Relaxed structures from a DFT study of interstitial H near the interface of Si2N2O on Si(001)

They can include metastable forms and reference structures, such as a clean host or a free molecule. Learned potentials proposed many of the starting structures, and made any amorphous part.

A periodic cell (H9N50O25Si161, net moment 1 μB), relaxed in r2SCAN:
245
Lattice="11.5491 0 0 0 11.5491 0 -0.0578 0.2343 28.0609" pbc="T T T"
O 7.359 7.469 0.099
N 11.326 0.237 0.16
N 3.502 3.339 0.346
Si 9.491 3.914 0.706
Si 6.538 11.487 0.663
Si 1.383 0.338 0.881
Si 5.102 3.704 0.91
Si 5.895 7.631 0.858
Si 1.366 7.773 0.897
Si 9.699 0.105 0.973
Si 10.479 7.815 0.976
Si 2.076 4.029 1.128
Si 1.904 9.818 2.016
Si 5.816 1.816 2.092
Si 9.623 5.878 2.062
Si 5.964 9.65 2.083
Si 9.525 2.07 2.237
Si 5.586 5.714 2.177
Si 9.756 9.684 2.231
Si 1.673 2.093 2.397
Si 1.923 5.988 2.353
Si 7.647 5.826 3.432
Si 3.901 9.77 3.358
Si 3.808 1.928 3.47
Si 7.625 2.001 3.577
Si 11.473 5.79 3.582
Si 7.788 9.632 3.552
Si 0.096 9.771 3.583
Si 11.36 2.056 3.724
Si 3.827 5.94 3.678
Si 7.7 0.044 4.895
Si 3.831 0.057 4.868
Si 3.833 3.892 4.853
Si 7.674 3.949 4.881
Si 7.685 7.72 4.894
Si 11.535 7.798 4.878
Si 3.868 7.914 4.894
Si 11.514 0.089 4.991
Si 11.476 3.96 5.029
Si 5.759 0.074 6.239
Si 5.745 3.954 6.23
Si 1.916 7.82 6.235
Si 1.926 0.088 6.276
Si 9.582 0.062 6.315
Si 1.927 3.912 6.251
Si 9.545 3.952 6.319
Si 5.771 7.824 6.278
Si 9.617 7.783 6.261
Si 1.923 2.012 7.633
Si 5.764 2.025 7.589
Si 9.586 2.009 7.648
Si 1.922 5.866 7.56
Si 5.738 5.864 7.61
Si 9.611 5.877 7.639
Si 1.902 9.72 7.64
Si 5.765 9.741 7.652
Si 9.579 9.696 7.67
Si -0.016 2.01 8.983
Si 3.851 2.035 8.973
Si 7.659 2.015 8.993
Si 0.015 5.816 8.959
Si 3.799 5.869 8.95
Si 7.68 5.884 8.964
Si -0.016 9.703 9.005
Si 3.832 9.74 9.011
Si 7.66 9.745 9.045
Si 3.764 3.962 10.323
Si 7.728 3.957 10.318
Si 0.009 7.732 10.304
Si 3.824 7.774 10.315
Si 7.652 7.781 10.341
Si -0.013 0.103 10.353
Si 7.665 0.142 10.409
Si 3.838 0.151 10.368
Si 0.003 3.911 10.38
Si 5.744 4.241 11.485
Si 9.619 7.733 11.62
Si 9.621 0.108 11.72
Si 1.913 0.163 11.721
Si 9.619 3.9 11.748
Si 5.724 7.747 11.688
Si 1.919 7.763 11.68
Si 5.731 0.099 11.778
Si 1.903 3.902 11.802
H 5.668 2.992 12.562
Si 9.63 9.652 12.939
Si 9.58 5.862 13.043
Si 1.907 9.738 12.95
Si 5.697 9.666 12.984
Si 1.924 5.872 13.101
Si 5.752 5.88 13.113
Si 9.66 1.982 13.166
Si 1.9 1.993 13.255
Si 5.724 1.699 13.527
Si 7.674 9.518 14.196
Si 3.772 9.675 14.338
Si 0.001 9.816 14.277
Si 11.496 5.981 14.379
Si 3.848 5.777 14.5
Si 7.688 5.755 14.458
Si 7.8 1.89 14.601
Si -0.028 2.034 14.685
Si 3.735 1.927 14.793
Si 7.681 11.316 15.615
Si 7.604 7.727 15.73
Si 3.777 7.779 15.719
Si -0.021 7.983 15.661
Si 0.004 4.181 15.843
Si 7.828 3.879 15.912
Si 3.774 11.387 15.943
Si 11.439 11.484 15.936
Si 3.808 3.989 16.093
Si 9.562 8.193 16.912
Si 5.848 10.662 16.901
Si 1.849 7.846 17.081
Si 5.652 8.153 17.061
Si 5.899 3.652 17.225
Si 9.38 11.081 17.183
Si 9.746 4.402 17.325
Si 1.797 4.63 17.327
Si 1.812 11.075 17.266
O 9.297 0.979 18.004
N 1.684 6.287 18.03
N 1.884 9.417 17.985
N 9.116 9.555 18.069
N 6.089 2.174 18.257
H 10.087 3.321 18.274
O 5.32 7.246 18.431
O 1.488 3.489 18.487
Si 9.774 6.558 18.471
N 1.925 0.641 18.602
N 6.309 4.675 18.624
Si 6.158 0.476 18.723
N 8.261 7.125 19.097
Si 1.725 2.188 19.415
Si 5.504 5.958 19.424
Si 8.854 1.439 19.483
Si 6.645 3.244 19.502
Si 8.301 8.819 19.487
N 4.858 11.196 19.603
Si 3.315 0.326 19.706
Si 1.115 6.54 19.685
N 11.021 7.029 19.651
Si 1.647 9.435 19.689
N 7.501 0.46 19.872
H 7.918 6.641 19.922
O 6.818 9.366 19.93
N 3.372 2.035 19.954
N 8.246 2.999 19.962
N 4.109 5.119 19.996
O 0.071 9.643 20.035
N 2.104 7.894 20.342
O 10.127 1.15 20.444
N 2.517 10.611 20.601
Si 4.118 3.393 20.659
Si 10.845 8.386 20.727
Si 5.513 9.993 20.746
O 5.711 3.099 20.839
N 1.34 5.294 20.781
O 6.27 6.457 20.832
N 0.809 2.471 20.935
N 9.224 8.76 20.954
Si 3 5.454 21.243
N 4.727 8.573 21.429
Si 7.494 0.321 21.588
Si 10.847 2.052 21.588
Si 8.435 3.252 21.678
O 10.047 3.481 21.781
Si 1.341 3.884 21.783
Si 3.075 8.114 21.807
N 3.058 3.858 21.873
N 6.027 11.12 21.985
H 7.694 4.426 22.117
Si 5.907 7.438 22.107
O -0.017 8.19 22.19
Si 2.419 10.765 22.274
N 8.716 10.964 22.334
N 8.038 1.757 22.483
N 3.051 6.565 22.517
Si 8.681 9.28 22.488
N 7.16 8.472 22.748
O 3.609 11.722 22.706
O 1.071 11.409 22.838
N 2.595 9.247 22.985
Si 5.128 0.313 23.21
N 10.752 1.41 23.211
Si 9.137 0.704 23.405
N 5.168 2.025 23.374
H 6.047 2.522 23.412
N 0.803 4.247 23.431
N 5.378 6.377 23.463
H 6.762 8.829 23.619
Si 11.1 8.069 23.749
Si 0.812 1.071 23.886
O 7.945 6.056 23.857
N 10.532 6.492 23.929
N 9.732 9.116 23.919
N 2.199 2.111 23.954
Si 3.773 5.963 23.991
Si 3.873 2.598 24.292
N 3.491 4.304 24.436
Si 11.316 5.094 24.415
Si 6.526 5.959 24.607
Si 2.198 9.355 24.641
Si 1.887 3.664 24.663
Si 9.208 5.937 24.814
N 0.879 8.216 24.847
N 5.395 11.346 24.808
H 1.794 10.695 24.943
N 8.515 11.558 24.9
N 9.87 4.346 25.005
H 5.207 10.401 25.116
O 6.547 4.456 25.212
Si 9.202 10.028 25.282
O 0.565 0.704 25.448
N 3.208 6.778 25.406
O 3.461 9.291 25.732
O 6.434 7.098 25.775
N 0.665 5.532 25.866
Si 1.511 6.979 25.872
N 4.126 2.072 25.962
Si 5.411 0.965 26.062
N 6.856 1.947 26.132
O 8.071 9.185 26.108
O 8.918 6.679 26.233
N 9.789 1.735 26.31
N 1.626 3.235 26.33
O 10.408 10.487 26.283
Si 8.252 0.977 26.358
Si 9.757 3.429 26.435
Si 10.974 0.475 26.537
Si 6.87 3.615 26.587
Si 7.7 7.696 26.6
Si 3.554 7.939 26.645
Si 2.941 2.435 27.137
Si 0.792 4.419 27.249
N 8.364 3.879 27.353
N 1.992 7.668 27.386
O 5.442 11.65 27.451
O 5.78 4.238 27.565
H 10.023 8.189 27.623
N 10.783 3.98 27.685
O 4.72 8.023 27.725
O 2.41 1.014 27.779
N 8.137 0.29 27.994

A periodic cell (H9N50O25Si161, charge -1), relaxed in r2SCAN:
245
Lattice="11.5491 0 0 0 11.5491 0 -0.0578 0.2343 28.0609" pbc="T T T"
O 7.357 7.47 0.097
N 11.325 0.24 0.158
N 3.5 3.343 0.339
Si 9.49 3.917 0.711
Si 6.537 11.491 0.667
Si 1.382 0.339 0.883
Si 5.1 3.705 0.911
Si 5.893 7.633 0.862
Si 1.362 7.778 0.898
Si 9.697 0.109 0.975
Si 10.478 7.819 0.974
Si 2.076 4.032 1.129
Si 1.903 9.821 2.014
Si 5.814 1.82 2.093
Si 9.623 5.882 2.061
Si 5.961 9.655 2.083
Si 9.525 2.074 2.237
Si 5.586 5.715 2.177
Si 9.753 9.688 2.231
Si 1.672 2.096 2.396
Si 1.921 5.993 2.352
Si 7.646 5.831 3.432
Si 3.899 9.774 3.357
Si 3.807 1.936 3.472
Si 7.623 2.006 3.576
Si 11.471 5.799 3.584
Si 7.785 9.638 3.551
Si 0.095 9.776 3.581
Si 11.36 2.06 3.722
Si 3.826 5.946 3.678
Si 3.83 0.061 4.869
Si 7.698 0.05 4.896
Si 3.831 3.899 4.858
Si 7.672 3.955 4.882
Si 7.681 7.727 4.895
Si 11.533 7.807 4.882
Si 3.868 7.92 4.896
Si 11.513 0.094 4.992
Si 11.476 3.965 5.028
Si 5.758 0.08 6.242
Si 5.744 3.96 6.233
Si 1.915 7.827 6.235
Si 1.925 0.094 6.277
Si 9.581 0.069 6.315
Si 1.924 3.921 6.254
Si 9.546 3.955 6.318
Si 5.77 7.827 6.281
Si 9.615 7.79 6.258
Si 1.921 2.019 7.632
Si 5.763 2.03 7.594
Si 9.587 2.013 7.649
Si 1.921 5.877 7.561
Si 5.739 5.869 7.614
Si 9.61 5.884 7.633
Si 1.905 9.726 7.639
Si 5.765 9.745 7.654
Si 9.578 9.701 7.666
Si -0.017 2.016 8.987
Si 3.848 2.038 8.976
Si 7.661 2.017 8.997
Si 0.011 5.824 8.957
Si 3.799 5.87 8.955
Si 7.682 5.882 8.968
Si -0.015 9.707 9.003
Si 3.833 9.744 9.017
Si 7.661 9.746 9.048
Si 3.76 3.965 10.323
Si 7.725 3.962 10.319
Si 0.008 7.738 10.305
Si 3.827 7.776 10.317
Si 7.652 7.781 10.342
Si -0.011 0.107 10.355
Si 7.665 0.146 10.412
Si 3.843 0.154 10.374
Si 0 3.922 10.377
Si 5.737 4.263 11.466
Si 9.62 7.733 11.621
Si 9.622 0.112 11.721
Si 1.917 0.166 11.723
Si 9.619 3.898 11.742
Si 5.727 7.743 11.69
Si 1.918 7.766 11.679
Si 5.737 0.108 11.784
Si 1.9 3.9 11.793
H 5.669 3.005 12.567
Si 9.628 9.653 12.94
Si 9.58 5.858 13.041
Si 1.91 9.739 12.952
Si 5.696 9.669 12.982
Si 1.928 5.869 13.096
Si 5.753 5.88 13.113
Si 9.665 1.985 13.167
Si 1.904 1.997 13.254
Si 5.736 1.716 13.531
Si 7.672 9.516 14.198
Si 3.776 9.672 14.34
Si 0.002 9.812 14.276
Si 11.499 5.974 14.376
Si 7.688 5.749 14.46
Si 3.849 5.771 14.503
Si 7.811 1.887 14.608
Si -0.022 2.028 14.689
Si 3.739 1.924 14.795
Si 7.678 11.317 15.613
Si 7.604 7.721 15.728
Si 3.78 7.775 15.719
Si -0.019 7.976 15.658
Si 0.009 4.173 15.844
Si 7.834 3.877 15.913
Si 3.778 11.389 15.939
Si 11.441 11.482 15.934
Si 3.811 3.987 16.092
Si 9.563 8.187 16.908
Si 5.848 10.652 16.895
Si 1.852 7.841 17.076
Si 5.654 8.15 17.061
Si 5.901 3.644 17.218
Si 9.38 11.075 17.176
Si 9.751 4.397 17.325
Si 1.803 4.625 17.323
Si 1.815 11.072 17.26
O 9.298 0.971 18.006
N 1.687 6.283 18.032
N 1.886 9.414 17.986
N 9.117 9.549 18.071
N 6.088 2.166 18.261
H 10.091 3.323 18.285
O 5.32 7.239 18.434
O 1.495 3.49 18.493
Si 9.775 6.554 18.467
N 1.927 0.637 18.603
N 6.308 4.666 18.625
Si 6.158 0.467 18.717
N 8.264 7.119 19.102
Si 1.727 2.185 19.413
Si 5.506 5.951 19.422
Si 8.853 1.433 19.481
Si 6.642 3.236 19.5
Si 8.302 8.814 19.484
N 4.858 11.192 19.604
Si 3.315 0.321 19.703
Si 1.117 6.536 19.681
N 11.023 7.025 19.653
Si 1.649 9.432 19.686
N 7.5 0.454 19.872
H 7.924 6.635 19.927
O 6.82 9.36 19.938
N 3.372 2.03 19.96
N 8.243 2.992 19.962
N 4.11 5.114 20
O 0.073 9.641 20.039
N 2.105 7.891 20.344
O 10.125 1.146 20.446
N 2.519 10.607 20.601
Si 4.118 3.39 20.659
Si 10.846 8.382 20.726
Si 5.513 9.991 20.744
O 5.71 3.095 20.842
N 1.34 5.293 20.783
O 6.269 6.451 20.834
N 0.808 2.468 20.935
N 9.226 8.757 20.954
Si 2.999 5.451 21.243
N 4.727 8.571 21.431
Si 7.493 0.317 21.587
Si 10.846 2.05 21.587
Si 8.432 3.246 21.675
O 10.044 3.478 21.781
Si 1.34 3.881 21.781
Si 3.075 8.111 21.806
N 3.057 3.855 21.874
N 6.026 11.116 21.987
H 7.692 4.42 22.116
Si 5.907 7.435 22.104
O -0.016 8.188 22.191
Si 2.418 10.761 22.273
N 8.714 10.961 22.335
N 8.036 1.754 22.484
N 3.051 6.563 22.517
Si 8.682 9.277 22.486
N 7.161 8.466 22.749
O 3.608 11.717 22.711
O 1.071 11.406 22.837
N 2.594 9.244 22.985
Si 5.128 0.311 23.211
N 10.75 1.407 23.21
Si 9.135 0.702 23.404
N 5.165 2.023 23.374
H 6.045 2.52 23.41
N 0.801 4.245 23.43
N 5.378 6.375 23.464
H 6.767 8.818 23.623
Si 11.099 8.069 23.748
Si 0.81 1.07 23.884
O 7.945 6.053 23.856
N 10.531 6.491 23.928
N 9.732 9.115 23.919
N 2.197 2.11 23.953
Si 3.772 5.962 23.991
Si 3.871 2.596 24.292
N 3.49 4.303 24.436
Si 11.316 5.094 24.416
Si 6.526 5.958 24.606
Si 2.198 9.353 24.64
Si 1.884 3.663 24.663
Si 9.208 5.936 24.814
N 0.878 8.215 24.847
N 5.396 11.346 24.81
H 1.793 10.693 24.942
N 8.514 11.557 24.899
N 9.869 4.346 25.004
H 5.21 10.4 25.119
O 6.546 4.455 25.211
Si 9.201 10.029 25.281
O 0.564 0.702 25.446
N 3.209 6.777 25.406
O 3.461 9.29 25.73
O 6.435 7.099 25.772
N 0.665 5.531 25.866
Si 1.512 6.979 25.873
N 4.123 2.071 25.96
Si 5.411 0.966 26.063
N 6.855 1.949 26.127
O 8.069 9.185 26.104
O 8.918 6.679 26.231
N 9.788 1.736 26.304
N 1.622 3.234 26.328
O 10.408 10.488 26.28
Si 8.251 0.978 26.358
Si 9.756 3.429 26.436
Si 10.972 0.477 26.538
Si 6.869 3.615 26.588
Si 7.7 7.696 26.601
Si 3.553 7.938 26.647
Si 2.939 2.436 27.137
Si 0.791 4.419 27.251
N 8.363 3.88 27.351
N 1.992 7.669 27.385
O 5.443 11.653 27.451
O 5.777 4.236 27.563
H 10.016 8.196 27.623
N 10.781 3.981 27.684
O 4.723 8.024 27.72
O 2.407 1.015 27.775
N 8.137 0.294 27.991

A periodic cell (H9N50O25Si161, charge +1), relaxed in r2SCAN:
245
Lattice="11.5491 0 0 0 11.5491 0 -0.0578 0.2343 28.0609" pbc="T T T"
O 7.361 7.464 0.097
N 11.328 0.226 0.162
N 3.503 3.328 0.352
Si 9.492 3.908 0.703
Si 6.542 11.477 0.659
Si 1.384 0.329 0.879
Si 5.103 3.695 0.908
Si 5.896 7.622 0.853
Si 1.37 7.764 0.894
Si 9.703 0.094 0.972
Si 10.483 7.804 0.975
Si 2.077 4.021 1.127
Si 1.909 9.804 2.017
Si 5.819 1.805 2.089
Si 9.628 5.867 2.063
Si 5.969 9.637 2.082
Si 9.53 2.059 2.235
Si 5.59 5.703 2.173
Si 9.763 9.669 2.236
Si 1.676 2.083 2.396
Si 1.929 5.978 2.351
Si 7.651 5.811 3.428
Si 3.906 9.752 3.357
Si 3.813 1.911 3.465
Si 7.629 1.983 3.572
Si 11.48 5.772 3.579
Si 7.792 9.611 3.552
Si 0.106 9.741 3.59
Si 11.365 2.036 3.724
Si 3.832 5.925 3.675
Si 3.838 3.875 4.847
Si 3.837 0.04 4.864
Si 7.68 3.933 4.873
Si 7.688 7.699 4.895
Si -0.002 7.764 4.893
Si 3.873 7.895 4.895
Si 7.705 11.575 4.89
Si 11.53 0.065 4.984
Si 11.489 3.943 5.026
Si 5.764 0.053 6.236
Si 5.751 3.934 6.221
Si 1.938 0.064 6.275
Si 1.938 3.89 6.253
Si 9.553 3.931 6.309
Si 1.934 7.786 6.252
Si 5.774 7.805 6.281
Si 9.617 7.758 6.268
Si 9.597 11.572 6.297
Si 1.939 1.99 7.629
Si 5.766 2.01 7.58
Si 9.628 1.974 7.612
Si 1.951 5.826 7.587
Si 5.731 5.836 7.607
Si 9.621 5.844 7.648
Si 1.903 9.695 7.639
Si 5.764 9.722 7.652
Si 9.583 9.672 7.673
Si 7.694 1.945 8.937
Si 0.002 1.987 8.978
Si 3.861 2.001 8.978
Si 0.029 5.806 8.965
Si 3.829 5.831 8.998
Si 7.667 5.894 8.964
Si -0.013 9.688 9.006
Si 3.831 9.712 9.006
Si 7.658 9.724 9.042
Si 7.984 3.904 10.173
Si 0.012 7.722 10.31
Si 3.821 7.758 10.325
Si -0.011 0.087 10.352
Si 3.832 0.116 10.361
Si 7.667 0.116 10.412
Si 0.034 3.895 10.367
Si 3.765 3.901 10.373
Si 7.653 7.775 10.363
H 6.77 3.694 11.192
Si 9.625 7.732 11.628
Si 9.623 0.097 11.719
Si 1.911 0.158 11.72
Si 5.716 7.732 11.695
Si 1.917 7.759 11.691
Si 5.72 0.124 11.765
Si 1.887 3.894 11.829
Si 9.696 3.893 11.778
Si 5.418 3.879 12.018
Si 9.628 9.652 12.947
Si 1.904 9.739 12.953
Si 5.698 9.675 12.989
Si 1.915 5.876 13.116
Si 9.574 5.869 13.052
Si 9.648 1.965 13.173
Si 5.732 5.871 13.168
Si 5.672 1.944 13.333
Si 1.875 1.983 13.267
Si 7.671 9.538 14.203
Si 3.77 9.695 14.338
Si 0 9.824 14.28
Si 11.487 5.99 14.393
Si 7.731 1.941 14.537
Si 3.821 5.807 14.542
Si 7.687 5.766 14.48
Si 11.502 2.038 14.697
Si 3.74 1.962 14.761
Si 7.656 11.362 15.594
Si 7.599 7.748 15.734
Si 3.766 7.814 15.736
Si -0.026 7.996 15.666
Si 7.819 3.884 15.918
Si -0.006 4.188 15.851
Si 3.781 11.416 15.933
Si 11.43 11.489 15.942
Si 3.795 3.998 16.106
Si 9.556 8.217 16.912
Si 5.845 10.688 16.902
Si 1.841 7.865 17.091
Si 5.65 8.173 17.067
Si 5.891 3.666 17.235
Si 9.362 11.117 17.171
Si 9.737 4.416 17.331
Si 1.786 4.645 17.337
Si 1.81 11.097 17.268
O 9.284 1.008 17.996
N 1.677 6.303 18.03
N 1.885 9.44 17.983
N 9.098 9.586 18.049
N 6.086 2.191 18.26
H 10.082 3.338 18.28
O 5.316 7.261 18.428
O 1.476 3.501 18.488
Si 9.768 6.578 18.471
N 1.921 0.658 18.602
N 6.308 4.692 18.623
Si 6.155 0.494 18.731
N 8.254 7.151 19.084
Si 1.72 2.202 19.421
Si 5.499 5.973 19.426
Si 8.852 1.457 19.485
Si 6.645 3.262 19.507
Si 8.294 8.845 19.481
N 11.015 7.042 19.648
N 4.854 11.209 19.6
Si 3.312 0.34 19.709
Si 1.11 6.553 19.691
Si 1.644 9.452 19.691
N 7.5 0.475 19.87
H 7.904 6.67 19.909
O 6.809 9.383 19.918
N 3.37 2.05 19.95
N 8.245 3.016 19.964
N 4.103 5.132 19.991
O 0.065 9.654 20.026
N 2.1 7.908 20.34
O 10.128 1.163 20.437
N 2.513 10.626 20.601
Si 4.116 3.406 20.659
Si 10.839 8.4 20.725
Si 5.508 10.005 20.746
O 5.709 3.115 20.84
N 1.335 5.305 20.781
O 6.271 6.47 20.828
N 0.808 2.481 20.936
N 9.218 8.78 20.944
Si 2.996 5.466 21.242
N 4.725 8.582 21.425
Si 7.494 0.331 21.59
Si 10.846 2.06 21.59
Si 8.435 3.264 21.684
O 10.047 3.491 21.782
Si 1.338 3.894 21.785
Si 3.074 8.124 21.808
N 3.055 3.87 21.872
N 6.026 11.13 21.981
H 7.693 4.438 22.122
Si 5.906 7.447 22.107
O -0.023 8.198 22.185
Si 2.418 10.775 22.276
N 8.715 10.973 22.333
N 8.039 1.767 22.484
N 3.05 6.575 22.515
Si 8.679 9.29 22.486
N 7.158 8.48 22.744
O 3.61 11.733 22.7
O 1.069 11.415 22.839
N 2.595 9.257 22.985
Si 5.128 0.32 23.21
N 10.751 1.418 23.212
Si 9.137 0.711 23.406
N 5.169 2.032 23.375
H 6.05 2.527 23.418
N 0.803 4.253 23.432
N 5.378 6.381 23.46
H 6.764 8.834 23.618
Si 11.097 8.073 23.747
Si 0.812 1.078 23.887
O 7.944 6.061 23.855
N 10.532 6.495 23.928
N 9.729 9.12 23.916
N 2.2 2.116 23.954
Si 3.773 5.967 23.988
Si 3.875 2.602 24.293
N 3.493 4.309 24.436
Si 11.314 5.097 24.416
Si 6.524 5.961 24.605
Si 2.196 9.36 24.642
Si 1.888 3.67 24.663
Si 9.207 5.94 24.812
N 0.878 8.219 24.844
N 5.395 11.347 24.805
H 1.792 10.7 24.946
N 8.516 11.561 24.9
N 9.868 4.348 25.005
H 5.208 10.4 25.11
O 6.549 4.457 25.212
Si 9.201 10.029 25.28
O 0.566 0.71 25.45
N 3.208 6.781 25.403
O 3.459 9.294 25.735
O 6.432 7.101 25.774
N 0.666 5.532 25.867
Si 1.511 6.981 25.868
N 4.127 2.071 25.963
Si 5.411 0.963 26.062
N 6.857 1.945 26.138
O 8.072 9.187 26.109
O 8.918 6.68 26.233
N 9.789 1.734 26.317
N 1.629 3.236 26.331
O 10.409 10.486 26.282
Si 8.253 0.976 26.36
Si 9.758 3.429 26.434
Si 10.974 0.473 26.536
Si 6.871 3.615 26.587
Si 7.699 7.697 26.597
Si 3.554 7.939 26.642
Si 2.941 2.429 27.135
Si 0.793 4.418 27.247
N 8.365 3.878 27.355
N 1.992 7.667 27.385
O 5.444 11.644 27.451
O 5.78 4.236 27.567
H 10.024 8.179 27.624
N 10.785 3.978 27.686
O 4.717 8.018 27.727
O 2.41 1.008 27.779
N 8.141 0.281 27.997

A periodic cell (H9N50O25Si161, charge +1), relaxed in r2SCAN:
245
Lattice="11.5491 0 0 0 11.5491 0 -0.0578 0.2343 28.0609" pbc="T T T"
O 7.359 7.466 0.098
N 11.321 0.228 0.162
N 3.496 3.328 0.352
Si 9.485 3.908 0.7
Si 6.535 11.477 0.658
Si 1.376 0.33 0.881
Si 5.097 3.695 0.907
Si 5.894 7.622 0.854
Si 1.361 7.764 0.895
Si 9.694 0.094 0.969
Si 10.473 7.802 0.971
Si 2.07 4.021 1.127
Si 1.893 9.804 2.023
Si 5.811 1.804 2.088
Si 9.616 5.867 2.058
Si 5.96 9.638 2.082
Si 9.518 2.059 2.232
Si 5.582 5.703 2.172
Si 9.746 9.667 2.227
Si 1.666 2.084 2.398
Si 1.916 5.978 2.352
Si 7.641 5.81 3.429
Si 3.897 9.752 3.357
Si 3.803 1.911 3.463
Si 7.619 1.984 3.573
Si 11.464 5.773 3.577
Si 7.781 9.613 3.553
Si 0.079 9.742 3.588
Si 11.35 2.038 3.721
Si 3.822 5.926 3.673
Si 3.827 3.876 4.844
Si 3.826 0.04 4.863
Si 7.669 3.933 4.876
Si 7.678 7.699 4.895
Si 11.519 7.765 4.89
Si 3.864 7.894 4.895
Si 7.693 11.577 4.892
Si 11.493 0.066 4.982
Si 11.463 3.944 5.024
Si 5.753 0.055 6.238
Si 1.918 3.89 6.237
Si 5.738 3.934 6.222
Si 1.912 7.798 6.235
Si 9.534 3.932 6.321
Si 9.597 7.748 6.28
Si 5.766 7.803 6.283
Si 1.909 11.597 6.252
Si 9.57 11.589 6.317
Si 1.877 1.974 7.591
Si 5.761 2.013 7.584
Si 9.568 1.991 7.648
Si 1.904 5.837 7.558
Si 5.741 5.833 7.612
Si 1.895 9.696 7.64
Si 9.579 5.837 7.67
Si 5.763 9.722 7.652
Si 9.575 9.673 7.669
Si 3.808 1.962 8.912
Si 3.798 5.877 8.942
Si 7.649 1.991 9.006
Si 11.517 1.988 8.979
Si 0.003 5.806 8.964
Si 7.648 5.843 9.018
Si 3.83 9.717 9.005
Si 7.66 9.719 9.04
Si 11.528 9.688 9.005
Si 3.507 3.905 10.181
Si 0.006 7.722 10.309
Si 3.819 7.764 10.331
Si -0.017 0.087 10.352
Si 3.832 0.124 10.365
Si 7.671 0.11 10.403
Si -0.005 3.897 10.369
Si 7.749 3.9 10.386
Si 7.656 7.768 10.351
H 4.868 3.755 10.984
Si 9.622 7.727 11.631
Si 9.623 0.099 11.724
Si 1.91 0.156 11.715
Si 5.73 7.734 11.69
Si 1.913 7.763 11.687
Si 5.738 0.124 11.76
Si 1.848 3.896 11.845
Si 9.657 3.89 11.778
Si 6.064 3.877 12.023
Si 9.634 9.65 12.945
Si 1.909 9.74 12.954
Si 5.698 9.676 12.986
Si 1.932 5.886 13.116
Si 9.594 5.864 13.059
Si 9.682 1.968 13.181
Si 5.766 5.875 13.164
Si 5.761 1.944 13.324
Si 1.905 1.975 13.264
Si 7.676 9.534 14.2
Si 3.777 9.695 14.337
Si 0.005 9.824 14.281
Si 11.506 5.992 14.398
Si 3.851 5.794 14.525
Si 7.716 5.779 14.498
Si 7.787 1.916 14.569
Si -0.014 2.035 14.702
Si 3.795 1.984 14.727
Si 7.683 11.341 15.609
Si 3.785 7.805 15.724
Si 7.614 7.757 15.748
Si -0.009 7.998 15.671
Si 7.84 3.881 15.923
Si 0.012 4.188 15.853
Si 3.807 11.432 15.915
Si 11.451 11.488 15.945
Si 3.816 4 16.1
Si 9.575 8.218 16.919
Si 5.857 10.687 16.902
Si 1.863 7.865 17.087
Si 5.659 8.173 17.07
Si 5.907 3.666 17.235
Si 9.385 11.109 17.183
Si 9.755 4.412 17.336
Si 1.804 4.645 17.336
Si 1.836 11.102 17.262
O 9.297 1.005 17.998
N 1.694 6.304 18.029
N 1.914 9.443 17.978
N 9.12 9.582 18.062
N 6.094 2.191 18.26
H 10.103 3.335 18.285
O 5.323 7.261 18.43
O 1.497 3.502 18.487
Si 9.78 6.575 18.474
N 1.938 0.659 18.599
N 6.317 4.692 18.624
Si 6.163 0.494 18.73
N 8.265 7.147 19.087
Si 1.734 2.203 19.421
Si 5.507 5.973 19.428
Si 8.861 1.456 19.486
Si 6.653 3.261 19.508
Si 8.306 8.84 19.486
N 11.027 7.041 19.648
N 4.864 11.207 19.599
Si 3.323 0.34 19.711
Si 1.122 6.553 19.689
Si 1.658 9.452 19.686
N 7.508 0.475 19.87
H 7.915 6.665 19.911
O 6.82 9.381 19.921
N 3.381 2.049 19.956
N 8.254 3.015 19.963
N 4.113 5.131 19.995
O 0.078 9.651 20.018
N 2.11 7.908 20.338
O 10.136 1.161 20.439
N 2.521 10.627 20.6
Si 4.125 3.406 20.664
Si 10.851 8.401 20.724
Si 5.518 10.003 20.747
O 5.719 3.115 20.843
N 1.345 5.304 20.779
O 6.28 6.47 20.829
N 0.816 2.481 20.934
N 9.23 8.777 20.948
Si 3.004 5.466 21.243
N 4.732 8.582 21.426
Si 7.5 0.332 21.589
Si 10.854 2.059 21.589
Si 8.443 3.264 21.683
O 10.055 3.49 21.781
Si 1.345 3.894 21.784
Si 3.081 8.125 21.808
N 3.062 3.871 21.874
N 6.032 11.131 21.982
H 7.702 4.438 22.121
Si 5.912 7.447 22.108
O -0.013 8.201 22.186
Si 2.423 10.775 22.276
N 8.721 10.973 22.331
N 8.045 1.767 22.483
N 3.053 6.576 22.516
Si 8.686 9.29 22.486
N 7.164 8.481 22.744
O 3.614 11.736 22.697
O 1.073 11.415 22.839
N 2.602 9.258 22.986
Si 5.132 0.322 23.209
N 10.756 1.417 23.212
Si 9.142 0.711 23.405
N 5.172 2.033 23.377
H 6.052 2.529 23.424
N 0.806 4.254 23.43
N 5.38 6.382 23.461
H 6.768 8.84 23.615
Si 11.102 8.074 23.745
Si 0.815 1.077 23.888
O 7.944 6.06 23.855
N 10.533 6.496 23.925
N 9.734 9.12 23.916
N 2.201 2.117 23.954
Si 3.774 5.968 23.99
Si 3.875 2.602 24.295
N 3.494 4.309 24.438
Si 11.315 5.098 24.413
Si 6.525 5.96 24.606
Si 2.199 9.361 24.642
Si 1.888 3.67 24.663
Si 9.209 5.941 24.811
N 0.881 8.219 24.844
N 5.394 11.346 24.805
H 1.794 10.7 24.946
N 8.516 11.559 24.897
N 9.869 4.348 25.002
H 5.205 10.399 25.109
O 6.546 4.456 25.21
Si 9.202 10.029 25.28
N 3.208 6.781 25.405
O 0.565 0.709 25.451
O 3.459 9.294 25.737
O 6.431 7.098 25.776
N 0.665 5.532 25.866
Si 1.511 6.981 25.868
N 4.123 2.069 25.964
Si 5.407 0.961 26.061
N 6.852 1.944 26.135
O 8.071 9.185 26.106
O 8.918 6.68 26.231
N 9.786 1.734 26.314
N 1.625 3.235 26.33
O 10.407 10.486 26.283
Si 8.249 0.975 26.356
Si 9.755 3.429 26.43
Si 10.971 0.474 26.535
Si 6.866 3.613 26.584
Si 7.699 7.696 26.597
Si 3.552 7.939 26.645
Si 2.936 2.428 27.136
Si 0.788 4.418 27.246
N 8.361 3.878 27.35
N 1.989 7.667 27.387
O 5.438 11.642 27.45
O 5.775 4.232 27.566
H 10.02 8.177 27.619
N 10.78 3.979 27.684
O 4.715 8.018 27.728
O 2.404 1.008 27.782
N 8.134 0.281 27.993
